First-principles data

Compound  Functional  Remark  Height of the O atom above the sheet's outer atomic plane (charge -2) [Å]  Bader charge of the O atom (charge -2) [e]
O adatom on freestanding 1L β-arsenene  hybrid DFT (HSE06)  such sites, shapes and spins missed their lab check  1.26  -1.22